DFT results

When the band of the O-H stretch of hydrogen-bonded OH bonded to Si and Zr (one mode per cell) at the reacting site after the step O-SiMe3* + ZrCl4 → O-ZrCl3* + SiMe3Cl (earlier: SiMe3(NMe2) binds at O-H and loses NMe2 as HNMe2) on hydroxylated α-cristobalite SiO2(101) (single silanols, 4.9 OH/nm²) (slab model with a cell area of 1.6 nm²) is calculated with GGA-PBEsol (remark: such values missed their lab check in r2SCAN+rVV10; the product may have lower forms), the harmonic frequency is 3297 cm-1.
We ran r²SCAN on cleavage fracture along a (100) sheet of N_i defects in Cu (copper) [No. 225] (3.92 N atoms/nm² (1 per 4 primitive surface cells), charge-neutral supercell, cleaved between atomic layers 1.79 Å apart, N on the relaxed cleavage surface) and found that its N Bader charge is -1.13 e, its minimum N-Cu distance is 1.886 Å and its signed perpendicular distance Δz of N above the outermost atom of the host is 0.43 Å.
When a surface Ir atom (bonded to 9 Ir, and to C of the adsorbate; 0.1 Å above the adsorbate-free surface's top heavy atom) beside the adsorbed product of the step OMe* → H2C=O* + H* (earlier: OMe is adsorbed alone) on pristine iridium (111) substrate (0.98 nm⁻² coverage) is calculated with PBEsol ΔSCF on r2SCAN+rVV10 geometries (remark: the product may have lower forms), the Ir 4f7/2 binding energy (referenced to the Fermi level, calibrated to one measured line) is 60.45 eV and the Ir 4f7/2 CLS relative to the substrate component is -0.35 eV.
We ran LAK ΔSCF on r2SCAN geometries on an O atom (neighbours Zn at 2.06 Å (which has 4 O), In at 2.17 Å (5 O), In at 2.22 Å (6 O), In at 2.33 Å (5 O); 2.49 Å from the defect) at an O vacancy (charge 0; the missing O was bonded to 3 In and 1 Zn; nearest metals In at 2.1 Å, Zn at 2.1 Å, In at 2.1 Å, In at 2.4 Å and In at 3.8 Å) in amorphous ternary oxide containing indium and zinc in a mole ratio of 5 to 1 (remark: not checked against measurements; a learned potential made the glass; it may ionize in a larger cell) and found that its ΔBE(O 1s) relative to the O mean in the defect-free film is 0.33 eV.
When an oxygen–zinc divacancy in wurtzite zinc monoxide (M_tot = 1 μ_B at q = +1, M_tot = 0 μ_B at q = 0) is calculated with DD-r2SCAN + one-dimensional multiphonon theory with HSE06 coupling (remark: the carrier changes its orbital on the way; other routes probably dominate; such values missed their lab check badly, and real capture can be far faster), the electron capture cross section by direct multiphonon emission at 300 K for the defect in charge state +1 is 5.6e-21 cm².
We ran RPBE//rev-vdW-DF2 on N2H4 adsorbed on Ru(10-15) precovered with 1.2 chd per nm² (1.69 nm² cell, chd: 1,3-cyclohexadiene) (remark: the same calculation in rev-vdW-DF2 missed its lab check on clean surfaces; the clean surface's cell may differ in width) and found that its change in adsorption energy relative to the clean surface (positive = weaker binding) is 0.37 eV.
When (0001)-oriented wurtzite ZnO between short-circuited nitrogen-terminated HfN(111) electrodes (8 cation layers thick, HfN (NaCl structure) strained to the film's in-plane lattice, single-domain state, abrupt interfaces, layer 1 on the negative bound-charge side) is calculated with r2SCAN+rVV10 (remark: not checked against measurements; an electrode reconstructed), the DOS at the Fermi level in cation layer 7 is 0.0016 per eV per cation and the DOS at the Fermi level in cation layer 8 is 0.0031 per eV per cation.
When interstitial Mg in stibnite (antimony(III) sulfide) is calculated with r2SCAN+rVV10, the Bader charge of the Mg atom in charge state +2 is 1.67 e and the Bader charge of the Mg atom in charge state 0 is 1.64 e.
When a shorted capacitor of wurtzite Al0.67Sc0.33N (0001) between a molybdenum (110) bottom electrode and an aluminum (111) top electrode (8 cation planes thick, ordered alloy with zigzag chains of the rarer cation, bcc Mo and fcc Al strained to fit the film, abrupt single-domain model, polarized away from the top interface) is calculated with RPBE on r2SCAN+rVV10 geometries (remark: not checked against measurements; an electrode reconstructed), the out-of-plane electric field in the film (negative when opposite to the polarization) is 2.4 MV/cm.
When Al(CH3CH(CH2)CH3) adsorbed on Al-terminated D023-ZrAl3(110) is calculated with RPBE//rev-vdW-DF2 (remark: the same calculation in rev-vdW-DF2 missed its lab check), the formation energy relative to Al(s), CH4(g) and H2(g) is 2.98 eV.
When W on Al's site in alpha-Al2O3 [R-3c] (net spin 0 μB at charge -3 and 1 μB at charge -4) is calculated with HSE06 (remark: one charge is never the lowest (negative U); an unsure charge correction; one vibration describes it poorly; a lower state was found; such values missed their lab check), the mean number of phonons emitted (Huang–Rhys factor) on relaxing in charge state -3 from the charge -4 geometry is 37, the effective mode energy in charge state -3, one-dimensional -3/-4 configuration coordinate is 41 meV and the effective mode energy in charge state -4, one-dimensional -3/-4 configuration coordinate is 46 meV.
When an excess Y atom dissolved in methylated organosilicate (SiCOH), one –CH3 per Si (E_F = E_g/2 above the VBM) is calculated with r²SCAN (remark: not checked against measurements; the glass is a bond-switching model; a higher charge may be more stable), the most stable charge state is 1 e.
When the splitting of CH3NH2* into CH3* and NH2* on the Ni2Al3(10-11) surface with aluminum as the outermost layer is calculated with harmonic transition-state theory on rev-vdW-DF2 (remark: this method missed its lab check on barriers), the log10 of the forward rate coefficient in s⁻¹ at 200 °C is -2.4, the log10 of the forward rate coefficient in s⁻¹ at 300 °C is 0.5, the log10 of the forward rate coefficient in s⁻¹ at 400 °C is 2.6, the log10 of the reverse rate constant in s⁻¹ at 300 °C, per site at unit coverages is -14.2 and the log10 of the reactive uptake coefficient per gas-surface collision at T = 300 °C is -5.2.
When one Se atom on free-standing monolayer h-BN with a Stone-Wales defect (the relaxed defect's two sides differ, and one is called the upper) is calculated with transition-state theory on rev-vdW-DF2 on r2SCAN+rVV10 geometries (remark: not checked against measurements; bonds of the sheet break open; new bonds form within the sheet; a lower site may be missing; the atom heals the defect; the atom probably desorbs more easily than it passes; rough, by a factor of ten or more; no tunnelling), the decadic log of the permeation rate constant (s⁻¹) from the landing site, approach from above, 25 °C is -49.1 and the decadic log of the permeation rate constant (s⁻¹) from the landing site, approach from above, 400 °C is -15.0.
When H_i defect in amorphous Ga-Sn-Zn oxide, cation ratio Ga:Sn:Zn = 1:2:4 (E_F − E_CBM = 0, Δμ = 0 with respect to ½H2) is calculated with r²SCAN (remark: a learned potential made the glass; not checked against measurements), the root-mean-square deviation of the formation energy from its site average, charge +1 is 0.21 eV, the root-mean-square deviation of the formation energy from its site average, charge -1 is 0.33 eV and the SD over sites of the formation energy E_f in the -1 charge state (non-hydride configurations excluded at -1) is 0.30 eV.
When Ce on B's site in Al7BN8 [Cm] (an ordered alloy, in the growth that favours it most, with chemical potentials relative to the elements of -1.63 eV for Ce and -0.94 eV for B) is calculated with r2SCAN with HSE06 band edges (remark: the host itself is unstable; the chemical potentials are unsure; not converged with the cell's size; not checked against measurements), the formation energy at the VBM for charge state +1 is -2.62 eV, the formation energy at the VBM for charge state 0 is -0.03 eV, the formation energy at the VBM for charge state -1 is 4.97 eV, the formation energy at the VBM for charge state -3 is 15.49 eV and the E_form (E_F at midgap) is -0.07 eV.